{"compound": "monoclinic HfO2", "space_group": "P21/c", "system": "vacancy of Hf, net spin 0 μB at charge 0 and 1 μB at charge -1", "method": "HISS", "remark": "a lower electronic state was found; the carrier changes its orbital on the way; one vibration describes it poorly; the host also self-traps holes; such barriers missed their lab check, and real ones can be far lower", "classical activation energy for hole capture at charge -1, from the CC diagram [eV]": 0.06, "Marcus barrier for hole capture in charge state -1 [eV]": 0.09}